CdS:Ga (wurtzite, P6₃mc) with Ga replacing 1.39% of the Cd atoms (2.8×10²⁰ cm⁻³), ordered neutral dopants, r2SCAN+rVV10 lattice parameters of the pristine host, spin-orbit coupling neglected / r²SCAN (remark: the same calculation in HSE06 missed its lab check) / Fermi energy referenced to the VBM: 2.302 eV / shift of the absorption edge to higher energy: 0.730 eV / optical effective mass of electrons m*_opt: 0.307 m_e / unscreened Drude plasma energy: 1.12 eV
ordered Ga0.5Al0.5Sb (space group P-4m2), tantalum interstitial defect, atomically ordered alloy / HSE / nearest-neighbour Ta–Ga distance, charge state +2: 2.75 Å / nearest-neighbour Ta–Ga distance, charge state +1: 2.64 Å / nearest-neighbour Ta–Ga distance, charge state 0: 2.61 Å
amorphous In-Ga-O with In:Ga = 1:1, O atom (of a hydroxyl; neighbours Ga at 1.88 Å (which has 4 O), In at 2.12 Å (6 O); H at 0.994 Å; 0.99 Å from the defect) at interstitial H (charge +1; as a hydroxyl; nearest metals Ga at 2.5 Å, In at 2.7 Å, In at 2.7 Å, Ga at 2.8 Å and In at 3.1 Å), 1 eV smearing, energy calibration from the experimental ZnO peak position / r2SCAN with a full core hole (remark: such values missed their lab check; a learned potential made the glass) / rising-edge energy at 0.25 Mb in the O K-edge absorption spectrum: 533.22 eV / centroid energy of the O K-edge absorption spectrum between 528 and 548 eV: 539.94 eV / O K-edge XAS peak position (1st of 2 peaks): 537.8 eV / O K-edge XAS peak position (peak 2 of 2): 539.7 eV
an α-In2Se3-type monolayer of AlGaSe2Te (Se-Al-Te-Ga-Se from the bottom), the polar form is the one with its fourfold metal below, in a form with the polarity reversed, on its own relaxed lattice / DFT-LDA (remark: not checked against measurements; rough, as the gap is nearly or fully closed; the gap closes away from the polar form, so it's sensitive to the k-mesh; the polar form is unstable) / energy relative to the polar form: -370.24 meV per 5-atom cell
the reaction Al(CH2CHCH2)(C2H5)* → Al(CH2CHCH2)* + C2H5* on Al-terminated NiAl(100) / r2SCAN+rVV10//rev-vdW-DF2 (remark: this method puts whole depositions too far uphill) / reaction energy for separately adsorbed reactants and products: -0.18 eV
gas-phase oxidative addition of Cl2 to MoCl4 to form MoCl6 / CCSD(T)//ωB97X-D3(BJ) (remark: the same calculation in ωB97M-V missed its lab check on transition metals' reaction enthalpies) / reaction enthalpy ΔHr (298 K): -55.4 kJ mol⁻¹
pristine Ru(0001) slab, band of the bend of CH bonded to two C (mixed with the bend of CH bonded to two C and Ru; one mode per cell) at the reacting site before the step C5H5* + H* → CpH (earlier: CpH dissociates at a bond to H), in-plane cell area of 1.0 nm² / rev-vdW-DF2 (remark: such values missed their lab check in r2SCAN+rVV10) / harmonic normal-mode frequency: 862 cm⁻¹
reaction Hf(cyclo[CCHCHCHCH])(CH3)2(Cp)* → Hf(CH3)2(Cp)* + cyclo[CCHCHCHCH]* on Si-terminated HfSi(210) (axes b < c < a) / rev-vdW-DF2 (remark: this method missed its lab check; an adsorbate's ring lies on the surface, and has nearly left its metal) / activation energy from the adsorbed reactant: 0.97 eV
Ir-on-Ir(111) thermal ALD (Ir(hfac)(CO)2 → O2 → NH3), doses: 10 Pa for 2 s then 100 Pa for 10 s then 100 Pa for 10 s, with 5 s purges, hfac: hexafluoroacetylacetonate / a mean-field microkinetic model on rev-vdW-DF2 (worse than guessing on published processes) (remark: this model missed its lab check; the model has no sink for the precursor's carbon, so any that stays limits growth; etching; that may be false, as this functional puts deposition too far uphill; the outcome rests on a by-product's vapour pressure, which is very unsure; etching may be this functional's error) / net GPC (Ir, 400 °C): -3.8 atoms/nm²
ZrO2(-111) (monoclinic, hydroxylated, bridging OH at 4.5 nm⁻²), C atom (bonded to 2 C and F) of intact adsorbed hexafluorobutadiene, coverage = 0.75/nm2 / r2SCAN ΔSCF on r2SCAN+rVV10 geometries (remark: its lab check passed, but had no case like this) / C 1s binding energy (referenced to the vacuum level of the adsorbate-free surface, calibrated to one measured line): 291.78 eV
clean wurtzite ZnO(10-10) surface, reaction Sn(NMe2)4 → Sn(NMe2)3* + NMe2* (dissociative adsorption), A = 1.34 nm² per surface cell / HSE06-D3(BJ)//r2SCAN+rVV10 (remark: not checked against measurements) / adsorption energy prior to reaction, negative for binding: -3.51 eV / ΔE_rxn from the separated reactants to the product, at the most favourable site found: -3.73 eV
a shorted capacitor of wurtzite AlN (0001) between RuAl(110) electrodes, 8 cation planes thick, CsCl-type RuAl strained to fit the film, abrupt single-domain model, polarized from bottom to top, with one N moved from the film's outermost layer into the electrode at the bottom interface, one per 83 Å², neutral cell, planes counted from the interface that the polarization points away from / r2SCAN+rVV10 (remark: not checked against measurements; the electrode is strained by up to 6.2%) / defect-induced band shift in cation layer 1 with respect to the Fermi level: 0.05 eV / defect-induced band shift in cation layer 2 with respect to the Fermi level: 0.02 eV / defect-induced band shift in cation layer 3 with respect to the Fermi level: 0.02 eV / defect-induced band shift in cation layer 4 with respect to the Fermi level: 0.01 eV / defect-induced band shift in cation layer 5 with respect to the Fermi level: 0.01 eV / defect-induced band shift in cation layer 6 with respect to the Fermi level: 0.00 eV
the gas-phase dissociative electron attachment e⁻ + MoF2Cl4 → MoF2Cl3⁻ + Cl / CCSD(T)//ωB97X-D3(BJ) (remark: not checked against measurements; a large triples correction) / Eth (thermochemical, 0 K): -2.55 eV
SiH(OH)2-NHSiH3 + NH4⁺/HF2⁻ reaction in water (Si–N cleavage, silicon nitride cluster model), 3 more waters included explicitly, 1 mol dm⁻³ etchant with its components already associated, proceeds associatively / PBE0-D3(BJ)/SMD//B3LYP-D4 (remark: this method missed its lab check) / reactant-complex free energy at 25 °C, referenced to the free reactants: 6.6 kJ mol⁻¹ / Gibbs free energy of the first transition state (Si-F bond formation) relative to the separated reactants at 25 °C: 41.2 kJ mol⁻¹ / free energy of intermediate 1 (adduct) at 25 °C with respect to the separated reactants: 29.1 kJ mol⁻¹ / ΔG(separated reactants → TS2) at 25 °C (H transfer): 44.0 kJ mol⁻¹ / relative Gibbs energy of the adduct INT2 (25 °C, separated reactants as zero): 1.1 kJ mol⁻¹ / Gibbs free energy change from the isolated reactants to transition state 3 (silicon–nitrogen bond scission) at 25 °C: 11.3 kJ mol⁻¹
the reaction chd* → cyclo[CH2CHCHCHCHCH]* + H* on Mo(110) precovered with 3.6 N(CH3)2 per nm², 1.12 nm² cell, chd: 1,3-cyclohexadiene / harmonic transition-state theory on RPBE//rev-vdW-DF2 (remark: the layer rearranges into a higher form than its reference, and a lower one may exist; may be too fast, as any rise to the separated fragments isn't counted; the reactant is unbound in this method, so this means little) / lg(k_fwd/s⁻¹) at 200 °C: 10.7 / lg(k_fwd/s⁻¹) at 300 °C: 11.2 / lg(k_fwd/s⁻¹) at 400 °C: 11.5
β-Si3N4, boron–magnesium complex (B_Si–Mg_Si), charge -2, spin 1/2, about Cs symmetry, nucleus: Mg with 4 N at 1.93 to 2.00 Å, part of the defect, 2.0 Å from the atom with the most spin / DD-PBE0 on HSE06 geometries (remark: the isotropic part lacks core polarization) / ²⁵Mg isotropic hyperfine coupling constant: 3.56 MHz / b(²⁵Mg) = (A∥ − a)/2: -0.15 MHz
the aqueous cleavage of the Ge-O bond of Ge(OH)-OGeOH (a cluster model of GeO) by H3PO4, 3 further explicit waters, etchant at 1 mol/L, associative path / r2SCAN-D4/SMD//B3LYP-D4 (remark: this method missed its lab check; the change with temperature is unreliable; counts from a minimum that may not be reached; rough, as its top isn't a saddle) / log10 of the Eyring rate constant per bond (s⁻¹) at 80 °C and 1 M etchant: 7.9 / log10 of the Eyring rate constant per bond (s⁻¹) at 160 °C and 1 M etchant: 8.6
polar orthorhombic (Pca21) Hf0.5Zr0.5O2 with Sn on 6.25% of the cation sites, (111) layer biaxially strained by +2%, one Hf15Zr15Sn2O64 quasirandom cell, no configurational averaging / DFT-LDA (remark: not checked against measurements) / lattice constant a: 5.254 Å / b-axis length: 5.033 Å / c: 5.046 Å
InP, platinum incorporated on the indium sublattice, charge +1, spin 1, about Cs symmetry, nucleus: P with 1 Pt at 2.36 Å and 3 In at 2.60 to 2.61 Å, 2.36 Å from the atom with the most spin / DD-PBE0 on HSE06 geometries (remark: the ground state is unsure; the isotropic part lacks core polarization) / isotropic component of the phosphorus-31 hyperfine tensor: 131 MHz / ³¹P dipolar HFC A_dip (A∥ = A_iso + 2A_dip): 30.6 MHz
4H-SiC, aluminum incorporated on the silicon sublattice, Si(h) site, total magnetization 1 μ_B (q = 0) and 0 μ_B (q = -1) / HSE (remark: such values missed their lab check) / effective phonon energy ħΩ in charge state 0, along the 0/-1 configuration coordinate: 42 meV
hexagonal BN, magnesium–nitrogen complex (Mg_B–N_B), at the measured lattice, charge +2, spin 1/2, about C1 symmetry, nucleus: Mg with 4 N at 1.94 to 2.11 Å, part of the defect, 1.97 Å from the atom with the most spin / PBEsol on HSE06 geometries (remark: the isotropic part lacks core polarization) / ²⁵Mg isotropic hyperfine coupling constant: 5.66 MHz / b(²⁵Mg) = (A∥ − a)/2: -0.59 MHz
GaP:Sn (F-43m, N_Sn = 7.7×10²⁰ cm⁻³, 3.12% of Ga sites), periodic neutral impurities, r2SCAN lattice of the undoped host, spin-orbit coupling neglected / r²SCAN (remark: the same calculation in HSE06 missed its lab check) / m*_opt (undoped host, rigid bands, same electron concentration): 0.420 m_e / unscreened plasmon energy of the undoped host at matched electron density in the rigid-band approximation (RBA): 1.59 eV
N vacancy with added H near the interface of h-BN on monolayer MoS2, 1.8 Å into the h-BN from interface 1 / r2SCAN+rVV10 (remark: one site in one model; a metastable level in HSE06; includes a wider rearrangement of the stack; its depth differs with its charge; the same calculation in HSE06 missed its lab check) / energy separation from the monolayer MoS2 VBM up to the (+2/+1) transition level: 1.02 eV / energy separation from the monolayer MoS2 VBM up to the (+1/0) transition level: 0.37 eV
amorphous Ga-Zn oxide (Ga:Zn = 2:1), O atom (bonded to 2 Ga and 1 Zn; 3.96 Å from the defect) at interstitial H (charge +1; as a hydroxyl; nearest metals Ga at 2.5 Å, Ga at 2.6 Å, Ga at 2.7 Å, Zn at 2.9 Å and Ga at 2.9 Å) / r²SCAN (remark: such values missed their lab check; a learned potential made the glass; includes a lasting rearrangement of the glass) / nuclear quadrupole coupling constant C_Q of ¹⁷O: 4.63 MHz / quadrupolar asymmetry: 0.31
aluminum on gallium's site with extra fluorine near the interface of amorphous SiO2 on amorphous InGaZnO4, model 2, a-InGaZnO4 side of interface 1, d = 4.1 Å / r²SCAN (remark: one site in one model; includes a wider rearrangement of the stack; not checked against measurements) / binding energy of F relative to interstitial F at 7.0 Å into the amorphous InGaZnO4, positive for bound, EF at the a-InGaZnO4 VBM: 0.52 eV
the reaction Ni(NO)* → Ni* + NO* on Al-terminated Ni2Al3(10-11) / rev-vdW-DF2 (remark: this method puts whole depositions too far uphill; a ligand is bound by another atom than usual) / reaction energy for separately adsorbed reactants and products: -1.05 eV
interstitial H near the HfSiO4/Si(001) interface, 4.1 Å into the amorphous HfSiO4 from interface 2, the lower (001) face of Si against HfSiO4, bonded to 1 O at charge +1, bonded to 1 Hf + 1 Si at charge -1, Fermi level at the VBM of Si, against H2 molecules / HISS (remark: one site in one model; includes a wider rearrangement of the stack; not checked against measurements) / formation energy, charge state +1: -0.97 eV
amorphous In-Zn-O with In:Zn = 1:5, Zn atom (bonded to 4 O; 2.58 Å from the defect) at interstitial H (charge +1; as a hydroxyl; nearest metals Zn at 2.4 Å, Zn at 2.4 Å, Zn at 2.5 Å, Zn at 2.6 Å and Zn at 2.7 Å) / LAK on r2SCAN geometries (remark: such values missed their lab check; a learned potential made the glass; includes a lasting rearrangement of the glass) / C_Q (e²qQ/h) of ⁶⁷Zn: 19.5 MHz
adsorbate-free rutile TiO2(110), recoil ejection of O from the surface, single trajectory, 11.1 eV given to the O on top of the slab (2 O-Ti bonds to the surface), directed 50° off the outward normal along a random unobstructed azimuth, 1.15 nm² lateral cell, 0 K / r2SCAN molecular dynamics / instantaneous restoring force experienced by O at time 7.31 fs: 3.74 eV/Å / instantaneous restoring force experienced by O at time 17.29 fs: 3.01 eV/Å / instantaneous restoring force experienced by O at time 34.46 fs: 0.50 eV/Å / instantaneous restoring force experienced by O at time 59.36 fs: 0.12 eV/Å / instantaneous restoring force experienced by O at time 83.94 fs: 0.10 eV/Å
Ge(100)-(2×1), with one SH and one H on each dimer, and every SH on the same side of the row, etch step (*Ge)2(*GeH)Ge(SH) + H2O(g) + H2O(g) → (*Ge)2Ge(OH)(SH) + *GeH2 + H2O(g) (H2O breaking the Ge-Ge dimer bond, with a second H2O as the proton's relay), at a site where one Ge atom starts bonded to S at 2.26, Ge at 2.45, Ge at 2.46, Ge at 2.50 Å, 1.28 nm² cell / transition-state theory on ωB97M-V//r2SCAN+rVV10 (remark: r2SCAN+rVV10 missed its lab check on barriers) / log10 of the rate constant (s⁻¹) from the adsorbed state at 25 °C: -13.6 / log10 of the rate constant (s⁻¹) from the adsorbed state at 250 °C: -2.7 / log10 of the rate constant (s⁻¹) from the adsorbed state at 600 °C: 3.0
yttrium-doped ZrO2 in the polar Pca2_1 phase, Y on 12.5% of cation sites with compensating V_O on 3.12% of O sites, (111) layer biaxially strained by 0%, one Zr28Y4O62 quasirandom cell, no configurational averaging / r2SCAN+rVV10 (remark: a more distorted form of the stress-free polar phase is lower) / mean Bader net atomic charge on oxygen: -1.35 e
formation of CH* and H* from CH2* on the Al/Rh-terminated RhAl(110) slab with Al(CH3) preadsorbed at a surface density of 5.9 nm⁻², in-plane cell area 1.01 nm² / harmonic transition-state theory on optB88-vdW//rev-vdW-DF2 (remark: the same calculation in rev-vdW-DF2 missed its lab check on clean surfaces' barriers; the surface itself rearranges; only an estimate, as no saddle converged) / lg(k_fwd/s⁻¹) at 200 °C: -0.9 / lg(k_fwd/s⁻¹) at 300 °C: 1.5 / lg(k_fwd/s⁻¹) at 400 °C: 3.2